Computed values

r2SCAN+rVV10 run on KCaAsI6 (P312, #149) finished: mean electron effective mass = 1.30 m_e
DFT-r2SCAN run on Er2WO6 (P2/c) finished: mean electron effective mass = 5.10 m_e
DFT-r2SCAN run on FeV2S4 (P1) finished: mean electron effective mass = 3.40 m_e
r2SCAN+rVV10 run on C14H16O2Pd (C222_1, #20) finished: mean electron effective mass = 7.70 m_e